Calculated properties

| compound | symmetry | theory | atomic volume [Å^3/atom] |
|---|---|---|---|
| Cd5MgS4Te2 | No. 156 | M06-SX | 27.8 |
| Y2AgCu3 | P4mm | PET-OMat-S (machine-learned potential) | 18.7 |